## copper antimony disulfide (Pnma, #62), selenium on the sulfur site (3-fold site), 1/16 substitution
GGA-PBEsol results
unit-cell edge length a: 6.028 Å
unit cell dimension b: 3.783 Å
length of lattice vector c: 14.16 Å
⟨d⟩ from the doped site to its 3 NNs: 2.489 Å
relative change in mean atomic volume: 0.872 %

## BO2N (Pmm2, #25)
PBE+D3(BJ) results
unit-cell edge length a: 2.343 Å
unit cell dimension b: 2.763 Å
length of lattice vector c: 5.465 Å
calculated density: 2.667 g/cm^3
average nearest-neighbor distance ⟨dNN⟩: 1.442 Å
average layer spacing d_avg: 5.465 Å

## MoSi (P213)
GGA-PBEsol results
unit-cell edge length a: 4.840 Å
calculated density: 7.268 g/cm^3
average nearest-neighbor distance ⟨dNN⟩: 2.429 Å
minimum nearest-neighbour distance: 2.429 Å

## GaCo3Fe2 (P4/mmm, #123)
GGA-PBEsol results
unit-cell edge length a: 2.837 Å
length of lattice vector c: 8.429 Å
calculated density: 8.768 g/cm^3
average nearest-neighbor distance ⟨dNN⟩: 2.434 Å
minimum nearest-neighbour distance: 2.419 Å

## ordered SnS1.5Se0.5 (Ima2, #46), phosphorus on the selenium site, 1/4 substitution
GGA-PBEsol results
unit-cell edge length a: 7.432 Å
unit cell dimension b: 10.53 Å
length of lattice vector c: 7.270 Å
⟨d⟩ from the doped site to its 3 NNs: 2.604 Å
relative change in mean atomic volume: -1.054 %

## ordered Mo0.5W0.5Co2 (F-43m, #216)
GGA-PBEsol results
unit-cell edge length a: 6.528 Å

## Mg4PbP2As2 (P4/mmm)
r²SCAN results
unit-cell edge length a: 4.395 Å
length of lattice vector c: 11.43 Å

## FeNi6 (R-3m), Mn substituting for Ni (site 1 of 3), 4.17% Mn
GGA-PBE results
unit-cell edge length a: 2.499 Å
length of lattice vector c: 43.06 Å
⟨d⟩ from the doped site to its 12 NNs: 2.526 Å
relative change in mean atomic volume: 0.740 %